Computed values

the reaction IrF6* + H* → IrF5* + HF* on Ir(211) precovered with 5.5 H per nm² (1.09 nm² cell) was studied in optB88-vdW//rev-vdW-DF2 (remark: the same calculation in rev-vdW-DF2 missed its lab check on clean surfaces' barriers; only an estimate, as no saddle converged; it binds differently on the clean surface; the clean surface's value is doubtful), where its TS energy shift, covered minus clean surface, gas-referenced equals 0.93 eV.

Within optB88-vdW//rev-vdW-DF2, the surface reaction HCHO(ad) → CH2(ad) + O(ad) on ethylbenzene-modified Mo(110) (1.7 molecules nm⁻²) (1.75 nm² cell, PhEt: ethylbenzene) (remark: the same calculation in rev-vdW-DF2 missed its lab check on clean surfaces' barriers; the search may have missed a lower arrangement of the layer; the clean surface's cell may differ in width) is found to have a TS energy shift, covered minus clean surface, gas-referenced of 0.05 eV.

the reaction Ru(cymene)(chd)* → Ru(chd)* + cymene* on Ru(10-15) precovered with 0.6 cymene per nm² (1.69 nm² cell, chd: 1,3-cyclohexadiene, cymene: p-cymene) was studied in rev-vdW-DF2 (remark: this method missed its lab check on clean surfaces' barriers; the barrier may be far too high, as the path may not begin at the reactant's lowest pose; the search may have missed a lower arrangement of the layer; the clean surface was searched harder than the layer), where its TS energy shift, covered minus clean surface, gas-referenced equals 0.66 eV.

Within rev-vdW-DF2, CH3CH(CH3)OH* dissociation to CH3CH(CH3)O* and H* on Rh(111) with 1.9 preadsorbed methylcyclopentadienyl groups per nm² (A = 1.57 nm²) (remark: this method missed its lab check on clean surfaces' barriers; it binds differently on the clean surface; the clean surface's cell may differ in width) is found to have a TS energy shift, covered minus clean surface, gas-referenced of -0.06 eV.

the reaction CH2C(C)CH* → CH2CC* + CH* on Al-terminated RuAl(100) precovered with 1.9 tmm per nm² (1.07 nm² cell, tmm: trimethylenemethane) was studied in rev-vdW-DF2 (remark: this method missed its lab check on clean surfaces' barriers; the barrier may be far too high, as the path may not begin at the reactant's lowest pose), where its TS energy shift, covered minus clean surface, gas-referenced equals 0.03 eV.

Within RPBE//rev-vdW-DF2, the reaction IrCl3* + Si* → IrCl2* + SiCl* on Si-terminated IrSi(011) (axes b < a < c) precovered with 7.6 Si per nm² (A = 1.57 nm²) (remark: the surface itself rearranges; the clean surface was searched harder than the layer; the clean surface's value is doubtful) is found to have a TS energy shift, covered minus clean surface, gas-referenced of -0.57 eV.

Within rev-vdW-DF2, the reaction Ni(CH2CHCH2)(Cp)* → Ni(cyclo[CCHCHCHCH])(CH2CHCH2)* + H* on Ni/Si-terminated NiSi(111) precovered with 4.3 I per nm² (A = 1.16 nm²) (remark: this method missed its lab check on clean surfaces' barriers; the barrier may be too high, as the path starts above the reactants' lowest state; the layer rearranges into a higher form than its reference, and a lower one may exist; it binds differently on the clean surface) is found to have a TS energy shift, covered minus clean surface, gas-referenced of 0.92 eV.

Within optB88-vdW//rev-vdW-DF2, the reaction Mo((CH3)3CN)2(N(CH3)2)2* → Mo((CH3)3CN)(N(CH3)2)2* + (CH3)3CN* on Si-terminated tetragonal MoSi2(112) precovered with 4.8 Cl per nm² (A = 1.65 nm²) (remark: the same calculation in rev-vdW-DF2 missed its lab check on clean surfaces' barriers; the surface itself rearranges; the layer rearranges into a higher form than its reference, and a lower one may exist; the clean surface was searched harder than the layer; only an estimate, as no saddle converged; it binds differently on the clean surface; the clean surface's value is doubtful) is found to have a TS energy shift, covered minus clean surface, gas-referenced of 1.97 eV.

Within rev-vdW-DF2, the reaction Ti(N(CH3)2)2Cl2* → Ti(CH3NCH2)(N(CH3)2)Cl2* + H* on Si-terminated C54-TiSi2(111) precovered with 5.1 I per nm² (A = 1.36 nm²) (remark: this method missed its lab check on clean surfaces' barriers; it binds differently on the clean surface) is found to have a TS energy shift, covered minus clean surface, gas-referenced of 1.12 eV.

SiH3N(CH3)2* → SiH2N(CH3)2* + H* on Si-terminated NbSi2(10-12) with 13.7 Si/nm² preadsorbed (A = 1.53 nm²) was studied in rev-vdW-DF2 (remark: this method missed its lab check on clean surfaces' barriers; the layer has a lower arrangement that the search missed; the barrier may be too high, as the path starts above the reactants' lowest state; it binds differently on the clean surface), where its TS energy shift, covered minus clean surface, gas-referenced equals 1.59 eV.

the reaction Co(iPr-amd)2* → Co(CH3CH(CH2)NC(CH3)NCH(CH3)CH3)(iPr-amd)* + H* on Co/Si-terminated CoSi(100) precovered with 5.1 Cl per nm² (1.56 nm² cell, iPr-amd: N,N'-diisopropylacetamidinate) was studied in rev-vdW-DF2 (remark: this method missed its lab check on clean surfaces' barriers; the surface itself rearranges; the layer rearranges into a higher form than its reference, and a lower one may exist; the clean surface was searched harder than the layer; it binds differently on the clean surface), where its TS energy shift, covered minus clean surface, gas-referenced equals 3.45 eV.

Within RPBE//rev-vdW-DF2, SiH3CH3* → SiH2CH3* + H* on the Si-terminated CoSi2(111) surface with 0.7 iPr-DAD/nm² preadsorbed (1.49 nm² cell, iPr-dad: 1,4-diisopropyl-1,4-diazabutadiene) (remark: DFT didn't follow the whole path; an earlier saddle may be higher; the clean surface's cell may differ in width) is found to have a TS energy shift, covered minus clean surface, gas-referenced of -0.22 eV.